DFT results

r2SCAN gives Ca3Ni7Si2 in #166 a calculated band gap of 0.00 eV.
HSE06 predicts that UAl3C3 in #194 has a calculated band gap of 0.00 eV.